DFT results

| Formula | Space group | Functional | Result |
|---|---|---|---|
| (10-14)-oriented ZnSi(BO3)2 surface | R-3 | r2SCAN | ionization energy 7.64 eV |
| AgPdF4 | C2/m | r2SCAN | shear modulus 12 GPa; Young's modulus 33 GPa |